DFT results

At the LAK + defect scattering theory level, interstitial C in RhSi (Pnma) (remark: not checked against measurements; only the initial slope, as a whole at.% may add far less; another form has nearly the same energy) shows an orientationally averaged specific residual resistivity (dilute limit) of 223 μΩ cm per at.%.